compound & system & functional & work function Φ [eV] & experiment \\
\hline
fcc metallic silver (110) surface & t$_{film}$ = 10.0 Å & rev-vdW-DF2 & 4.46 & work function 4.5 eV (single crystal, (110) face) \\